First-principles data

| Crystal | System | Theory | Remark | Result |
|---|---|---|---|---|
| gaseous RhCp(N2) | name: (cyclopentadienyl)(dinitrogen)rhodium | G0W0@ωB97X-D3(BJ)//ωB97X-D3(BJ) | not checked against measurements; a ground state's spin is unsure | IE of occupied level 7, numbered from the top with degenerate levels merged 9.3 eV; IE of occupied level 8, numbered from the top with degenerate levels merged 10.2 eV; IE of occupied level 9, numbered from the top with degenerate levels merged 10.5 eV; IE of occupied level 10, numbered from the top with degenerate levels merged 12.9 eV; IE of occupied level 11, numbered from the top with degenerate levels merged 13.1 eV; IE of occupied level 12, numbered from the top with degenerate levels merged 13.2 eV |
| gaseous Al(SiMe3)Cl | name: chloro(trimethylsilyl)aluminium | G0W0@ωB97X-D3(BJ)//ωB97X-D3(BJ) | not checked against measurements | IE of occupied level 7, numbered from the top with degenerate levels merged 13.8 eV; IE of occupied level 8, numbered from the top with degenerate levels merged 13.9 eV; IE of occupied level 9, numbered from the top with degenerate levels merged 14.0 eV; IE of occupied level 10, numbered from the top with degenerate levels merged 14.6 eV; IE of occupied level 11, numbered from the top with degenerate levels merged 14.8 eV; IE of occupied level 12, numbered from the top with degenerate levels merged 15.9 eV |
| gaseous Rh(hfac)(cod) | name: (1,5-cyclooctadiene)(hexafluoroacetylacetonato)rhodium | G0W0@ωB97X-D3(BJ)//ωB97X-D3(BJ) | not checked against measurements | IE of occupied level 7, numbered from the top with degenerate levels merged 10.1 eV; IE of occupied level 8, numbered from the top with degenerate levels merged 11.3 eV; IE of occupied level 9, numbered from the top with degenerate levels merged 11.8 eV; IE of occupied level 10, numbered from the top with degenerate levels merged 12.0 eV; IE of occupied level 11, numbered from the top with degenerate levels merged 12.7 eV; IE of occupied level 12, numbered from the top with degenerate levels merged 12.9 eV |
| gaseous SiH2(SH) | name: dihydrido(sulfanyl)silicon | G0W0@ωB97X-D3(BJ)//ωB97X-D3(BJ) | not checked against measurements | IE of occupied level 7, numbered from the top with degenerate levels merged 13.0 eV; IE of occupied level 8, numbered from the top with degenerate levels merged 14.6 eV; IE of occupied level 9, numbered from the top with degenerate levels merged 17.2 eV; IE of occupied level 10, numbered from the top with degenerate levels merged 17.7 eV; IE of occupied level 11, numbered from the top with degenerate levels merged 23.1 eV |
| gaseous TaF2(NH2) | name: amidodifluorotantalum | G0W0@ωB97X-D3(BJ)//ωB97X-D3(BJ) | not checked against measurements | IE of occupied level 7, numbered from the top with degenerate levels merged 16.2 eV; IE of occupied level 8, numbered from the top with degenerate levels merged 16.9 eV; IE of occupied level 9, numbered from the top with degenerate levels merged 17.7 eV; IE of occupied level 10, numbered from the top with degenerate levels merged 27.2 eV; IE of occupied level 11, numbered from the top with degenerate levels merged 35.7 eV; IE of occupied level 12, numbered from the top with degenerate levels merged 36.5 eV |
| gaseous Si(NC4H8) | name: (pyrrolidino)silicon | G0W0@ωB97X-D3(BJ)//ωB97X-D3(BJ) | not checked against measurements | IE of occupied level 7, numbered from the top with degenerate levels merged 13.6 eV; IE of occupied level 8, numbered from the top with degenerate levels merged 13.7 eV; IE of occupied level 9, numbered from the top with degenerate levels merged 14.7 eV; IE of occupied level 10, numbered from the top with degenerate levels merged 15.3 eV; IE of occupied level 11, numbered from the top with degenerate levels merged 16.7 eV; IE of occupied level 12, numbered from the top with degenerate levels merged 17.5 eV |
| gaseous MoF4Cl | name: chlorotetrafluoromolybdenum | G0W0@ωB97X-D3(BJ)//ωB97X-D3(BJ) | not checked against measurements | IE of occupied level 7, numbered from the top with degenerate levels merged 14.9 eV; IE of occupied level 8, numbered from the top with degenerate levels merged 15.0 eV; IE of occupied level 9, numbered from the top with degenerate levels merged 15.0 eV; IE of occupied level 10, numbered from the top with degenerate levels merged 15.5 eV; IE of occupied level 11, numbered from the top with degenerate levels merged 16.0 eV; IE of occupied level 12, numbered from the top with degenerate levels merged 16.7 eV |
| gaseous WCl5(OMe2) | name: pentachloro(dimethyl ether)tungsten | G0W0@ωB97X-D3(BJ)//ωB97X-D3(BJ) | not checked against measurements | IE of occupied level 7, numbered from the top with degenerate levels merged 12.6 eV; IE of occupied level 8, numbered from the top with degenerate levels merged 12.9 eV; IE of occupied level 9, numbered from the top with degenerate levels merged 13.0 eV; IE of occupied level 10, numbered from the top with degenerate levels merged 13.3 eV; IE of occupied level 11, numbered from the top with degenerate levels merged 13.5 eV; IE of occupied level 12, numbered from the top with degenerate levels merged 13.5 eV |
| gaseous AlI2 | name: aluminium diiodide | G0W0@ωB97X-D3(BJ)//ωB97X-D3(BJ) | not checked against measurements | IE of occupied level 7, numbered from the top with degenerate levels merged 11.6 eV; IE of occupied level 8, numbered from the top with degenerate levels merged 13.3 eV; IE of occupied level 9, numbered from the top with degenerate levels merged 13.8 eV; IE of occupied level 10, numbered from the top with degenerate levels merged 21.2 eV; IE of occupied level 11, numbered from the top with degenerate levels merged 21.5 eV |
| gaseous MoCl4(OH) | name: tetrachloro(hydroxo)molybdenum | G0W0@ωB97X-D3(BJ)//ωB97X-D3(BJ) | not checked against measurements | IE of occupied level 7, numbered from the top with degenerate levels merged 13.2 eV; IE of occupied level 8, numbered from the top with degenerate levels merged 13.4 eV; IE of occupied level 9, numbered from the top with degenerate levels merged 13.6 eV; IE of occupied level 10, numbered from the top with degenerate levels merged 14.3 eV; IE of occupied level 11, numbered from the top with degenerate levels merged 14.3 eV; IE of occupied level 12, numbered from the top with degenerate levels merged 14.4 eV |
| gaseous SiH2FI | name: fluoroiodosilane | G0W0@ωB97X-D3(BJ)//ωB97X-D3(BJ) | - | IE of occupied level 7, numbered from the top with degenerate levels merged 19.2 eV |
| gaseous MoO2F2 | name: difluorodioxomolybdenum | G0W0@ωB97X-D3(BJ)//ωB97X-D3(BJ) | not checked against measurements | IE of occupied level 7, numbered from the top with degenerate levels merged 16.9 eV; IE of occupied level 8, numbered from the top with degenerate levels merged 17.5 eV; IE of occupied level 9, numbered from the top with degenerate levels merged 29.5 eV; IE of occupied level 10, numbered from the top with degenerate levels merged 37.0 eV |
| gaseous CHF2CHF | name: 1,2,2-trifluoroethyl radical | G0W0@ωB97X-D3(BJ)//ωB97X-D3(BJ) | not checked against measurements | IE of occupied level 7, numbered from the top with degenerate levels merged 16.7 eV; IE of occupied level 8, numbered from the top with degenerate levels merged 17.7 eV; IE of occupied level 9, numbered from the top with degenerate levels merged 18.3 eV; IE of occupied level 10, numbered from the top with degenerate levels merged 19.2 eV; IE of occupied level 11, numbered from the top with degenerate levels merged 19.4 eV; IE of occupied level 12, numbered from the top with degenerate levels merged 19.9 eV |
| gaseous BMe2Ph | name: dimethyl(phenyl)borane | G0W0@ωB97X-D3(BJ)//ωB97X-D3(BJ) | - | IE of occupied level 7, numbered from the top with degenerate levels merged 14.2 eV; IE of occupied level 8, numbered from the top with degenerate levels merged 14.5 eV; IE of occupied level 9, numbered from the top with degenerate levels merged 14.6 eV; IE of occupied level 10, numbered from the top with degenerate levels merged 14.9 eV; IE of occupied level 11, numbered from the top with degenerate levels merged 15.0 eV; IE of occupied level 12, numbered from the top with degenerate levels merged 15.9 eV |
| gaseous CoOF2 | name: difluorooxocobalt | G0W0@ωB97X-D3(BJ)//ωB97X-D3(BJ) | not checked against measurements | IE of occupied level 7, numbered from the top with degenerate levels merged 14.2 eV; IE of occupied level 8, numbered from the top with degenerate levels merged 14.5 eV; IE of occupied level 9, numbered from the top with degenerate levels merged 14.9 eV; IE of occupied level 10, numbered from the top with degenerate levels merged 15.3 eV; IE of occupied level 11, numbered from the top with degenerate levels merged 15.7 eV; IE of occupied level 12, numbered from the top with degenerate levels merged 16.0 eV |
| gaseous Mo(cod)(CO)3 | name: tricarbonyl(1,5-cyclooctadiene)molybdenum | G0W0@ωB97X-D3(BJ)//ωB97X-D3(BJ) | not checked against measurements | IE of occupied level 7, numbered from the top with degenerate levels merged 13.3 eV; IE of occupied level 8, numbered from the top with degenerate levels merged 13.5 eV; IE of occupied level 9, numbered from the top with degenerate levels merged 13.8 eV; IE of occupied level 10, numbered from the top with degenerate levels merged 14.2 eV; IE of occupied level 11, numbered from the top with degenerate levels merged 14.3 eV; IE of occupied level 12, numbered from the top with degenerate levels merged 14.7 eV |